Calculated properties

A free-standing 2D crystal of SnO [Pmn21] (N = 2 layers) was studied in LDA, where its valence band maximum below the vacuum level equals 5.40 eV. In experiments on SnO (P4/nmm), the ionisation energy is 4.65 eV (film, p-type, measured in air, photoelectron spectroscopy in air). Within HSE06+D3(BJ)-ATM, ordered Mg0.5Zn0.5Se(11-20) [R3m] (12.2 Å thick film) is found to have a valence band maximum below the vacuum level of 6.57 eV. Within PBE, ordered Mg0.5Zn0.5O(11-20) [P3m1] (8.2 Å thick film) is found to have a valence band maximum below the vacuum level of 5.45 eV. Within PBEsol, the (101) surface of NaGaTe2 [I4/mcm] (15.5 Å film) is found to have a valence band maximum below the vacuum level of 4.89 eV. Within optB88-vdW, a free-standing 2D crystal of CdI2-type HfS2 (N = 3 layers) is found to have a valence band maximum below the vacuum level of 6.71 eV. Within LDA, Y2O2Se(11-20) [P-3m1] (7.7 Å thick film) is found to have a valence band maximum below the vacuum level of 4.63 eV. Within PBEsol, a (010) film of BaSnS2 (about 12 Å thick, with Ca for the outermost Ba) is found to have a valence band maximum below the vacuum level of 4.39 eV. Within WC, gamma-TeO2(001) [P212121] (17.6 Å thick film) is found to have a valence band maximum below the vacuum level of 6.97 eV.